Calculated properties

Task: estimate the r²SCAN+D3(BJ) result for LaNbS₄ [I4₁/a, No. 88].
Answer: calculated direct band gap 1.583 eV